Simulation summary

Q: What does PBEsol give for NiPt3Co2 (P4/mmm)?
A: The D(E) averaged from about 0.4 eV below to about 0.4 eV above EF is 1.243 states/eV per atom, the spin polarization around the Fermi energy is -41.63 % and the maximum local spin moment is 1.907 μ_B.

Q: What does PBEsol give for a Bi_{Fe} center in Fe3Ge (Pm-3m) (16.7% Bi doping)?
A: The D(E) averaged from about 0.4 eV below to about 0.4 eV above EF is 0.974 states/eV per atom, the spin polarization around the Fermi energy is 16.08 %, the net spin magnetization integrated over the cell is 5.19 μ_B and the maximum local spin moment is 2.710 μ_B.

Task: estimate the LDA result for a Hg_{Zn} center in Zn2Cu2Au2Pd (C2/m) (substituted fraction x = 1/8).
Answer: D(E) averaged from about 0.4 eV below to about 0.4 eV above EF 0.300 states/eV per atom

Q: What does PBEsol give for orthorhombic strontium molybdate(IV)?
A: The D(E) averaged from about 0.4 eV below to about 0.4 eV above EF is 0.369 states/eV per atom.

Task: estimate the r2SCAN+D3(BJ) result for Sc2PdZn5 (P21/m).
Answer: D(E) averaged from about 0.4 eV below to about 0.4 eV above EF 0.423 states/eV per atom

Q: What does HSE06 give for Al5Cu7Ti (C2)?
A: The D(E) averaged from about 0.4 eV below to about 0.4 eV above EF is 0.261 states/eV per atom.

Q: What does MS0 give for Pd6TaTe (P4/mmm)?
A: The D(E) averaged from about 0.4 eV below to about 0.4 eV above EF is 0.521 states/eV per atom.

Q: What does SG4 give for CrTiHfSi2 (Cmmm)?
A: The D(E) averaged from about 0.4 eV below to about 0.4 eV above EF is 0.583 states/eV per atom.

Q: What does r²SCAN give for Pt3Rh (Pm-3m)?
A: The D(E) averaged from about 0.4 eV below to about 0.4 eV above EF is 1.532 states/eV per atom.

Task: estimate the PBEsol result for CaY2ZrAs4 (P2/m).
Answer: D(E) averaged from about 0.4 eV below to about 0.4 eV above EF 0.183 states/eV per atom

Task: estimate the LAK result for FeSc2MnO6 (R-3) (remark: not the ground state).
Answer: D(E) averaged from about 0.4 eV below to about 0.4 eV above EF 0.388 states/eV per atom, spin polarization around the Fermi energy -69.38 % and maximum local spin moment 3.817 μ_B

Q: What does r2SCAN+SOC give for an Au_{i}⁰ center in BiSn5Cu5Au (P1) (24 atoms/cell)?
A: The D(E) averaged from about 0.4 eV below to about 0.4 eV above EF is 0.333 states/eV per atom.

Task: estimate the HSE06 result for a Kr_{i}⁰ center in ordered Zr2Ge0.5Si0.5 (P4/mcc) (24 atoms/cell).
Answer: D(E) averaged from about 0.4 eV below to about 0.4 eV above EF 0.373 states/eV per atom

Q: What does HSE06 give for Y4InSnC2 (P-6m2)?
A: The D(E) averaged from about 0.4 eV below to about 0.4 eV above EF is 0.318 states/eV per atom.

Q: What does r²SCAN give for Ag substituting for Cu in Mg4AuCu (I422) (1 in 4)?
A: The D(E) averaged from about 0.4 eV below to about 0.4 eV above EF is 0.335 states/eV per atom.

Task: estimate the vdW-DF result for Al substituting for Sc in YSc2N3 (P-3m1) (1 in 8).
Answer: D(E) averaged from about 0.4 eV below to about 0.4 eV above EF 0.026 states/eV per atom

Q: What does r²SCAN give for an Ag_{Zn} center (next to 1 Al, 8 Au and 5 Zn) in AlZn4Au5 (P4/mmm) (substituted fraction x = 1/16)?
A: The D(E) averaged from about 0.4 eV below to about 0.4 eV above EF is 0.220 states/eV per atom.

Task: estimate the r²SCAN result for an Ir_{Mg}⁰ center in CuAgIrY3Mg3 (P3) (27 atoms/cell).
Answer: D(E) averaged from about 0.4 eV below to about 0.4 eV above EF 0.676 states/eV per atom

Q: What does BEEF-vdW give for a Cu_{Ag}⁰ center (site 1 of 3) in In8CuAg3 (P422) (24 atoms/cell)?
A: The D(E) averaged from about 0.4 eV below to about 0.4 eV above EF is 0.389 states/eV per atom.

Task: estimate the HISS result for PdCo2Se4 (C2/m).
Answer: D(E) averaged from about 0.4 eV below to about 0.4 eV above EF 0.244 states/eV per atom and ΔH_mix relative to Pd3Se4 (C2/m) and Co3Se4 (C2/m) 107.6 meV per atom

Q: What does rVV10 give for a V_{Ta}⁰ center in TaZr2Se5Te (P1) (36 atoms/cell)?
A: The D(E) averaged from about 0.4 eV below to about 0.4 eV above EF is 0.264 states/eV per atom.

Task: estimate the r²SCAN result for an Au_{Ni}⁰ center in AuNi4Tb (F-43m) (24 atoms/cell).
Answer: D(E) averaged from about 0.4 eV below to about 0.4 eV above EF 0.980 states/eV per atom, spin polarization around the Fermi energy -48.52 %, net spin magnetization integrated over the cell 28.71 μ_B and maximum local spin moment 5.908 μ_B

Q: What does HSEsol give for a V_{Co}⁰ center (site 1 of 2) in PtCo6Ir (P-6m2) (24 atoms/cell)?
A: The D(E) averaged from about 0.4 eV below to about 0.4 eV above EF is 0.349 states/eV per atom, the spin polarization around the Fermi energy is -41.63 % and the maximum local spin moment is 2.240 μ_B.

Task: estimate the r2SCAN+rVV10 result for a Co_{i}⁰ center in Ni4CoFeS8 (I-4m2) (28 atoms/cell).
Answer: D(E) averaged from about 0.4 eV below to about 0.4 eV above EF 0.495 states/eV per atom

Q: What does OFR2 give for a neutral Zr vacancy (3-fold site) in Zr4Sb2AsP (P-3m1) (32-atom cell)?
A: The D(E) averaged from about 0.4 eV below to about 0.4 eV above EF is 0.457 states/eV per atom.

Task: estimate the HSE06 result for In2Rh3Y3 (P63/mcm).
Answer: D(E) averaged from about 0.4 eV below to about 0.4 eV above EF 0.510 states/eV per atom

Q: What does SG4 give for a S_{N} center (next to 3 Ta and 3 Ti) in W2TaTi2N5 (P3m1) (substituted fraction x = 1/20)?
A: The D(E) averaged from about 0.4 eV below to about 0.4 eV above EF is 0.420 states/eV per atom.

Task: estimate the HSE06 result for a Nb_{Ta} center in RhTaSi (Pnma) (substituted fraction x = 1/8) (remark: doubtful: the average over energy may be far from the value at the Fermi level itself, and can even change the other way).
Answer: D(E) averaged from about 0.4 eV below to about 0.4 eV above EF 0.198 states/eV per atom

Task: estimate the LDA result for ordered Ga2.5Al1.5N3As (P3m1).
Answer: D(E) averaged from about 0.4 eV below to about 0.4 eV above EF 0.118 states/eV per atom

Q: What does optB88-vdW give for neutral antisite S on the Re sublattice (next to 6 S) in MoReS3Se (No. 8) (24-atom host supercell)?
A: The D(E) averaged from about 0.4 eV below to about 0.4 eV above EF is 0.339 states/eV per atom.

Task: estimate the PBEsol result for a V_{P}⁰ center (next to 4 Mn) in RhMn3La2P4 (P-4m2) (30 atoms/cell) (remark: doubtful).
Answer: D(E) averaged from about 0.4 eV below to about 0.4 eV above EF 0.722 states/eV per atom, spin polarization around the Fermi energy -6.35 %, net spin magnetization integrated over the cell 5.443 μ_B and maximum local spin moment 1.762 μ_B

Task: estimate the PBEsol result for Ag5Sc4Mg (P4/mmm).
Answer: D(E) averaged from about 0.4 eV below to about 0.4 eV above EF 0.868 states/eV per atom